formula & space group & system & theory & remark & quadrupole coupling eQVzz/h of ⁴⁵Sc [MHz] \\
\hline
4H-SiC & P6$_{3}$mc & P$_{\mathrm{C}}$-Sc$_{\mathrm{Si}}$ pair, 4H polytype, charge +1, spin 1/2, on the quasi-cubic site of C and the quasi-cubic site of Si, about Cs symmetry, nucleus: Sc with 4 C at 2.07 to 2.37 Å and 1 P at 2.43 Å, part of the defect, 2.14 Å from the atom with the most spin & r2SCAN on HSE06 geometries & not checked against measurements & 14.3 \\
hexagonal La2O3 & P-3m1 & Sc on La's site, charge +1, spin 1/2, about Cs symmetry, nucleus: Sc with 4 O at 1.99 to 2.02 Å, part of the defect, 3.15 Å from the atom with the most spin & PBEsol on HSE06 geometries & not checked against measurements & -29.4 \\